DFT results

BaSrTi2O6 (BST 50/50) (space group No. 44); GGA-PBEsol (remark: doubtful: it includes the strain energy of another functional's geometry); energy of mixing from BaTiO3 and SrTiO3 in the Amm2 structure 7.568 meV/atom